formula, symmetry, system, functional, remark, result
S₆SeSn₄Te, R3m, -, PBEsol+D3(BJ), doubtful: the gap is so narrow that the bands may be inverted, directionally averaged hole effective mass (harmonic mean) 0.827 m_0
(100)-oriented epsilon-dititanium nitride surface, P4₂/mnm, 12.4 Å film, PBE, -, average DOS within approximately ±0.2 eV of the Fermi level 0.891 states/eV per atom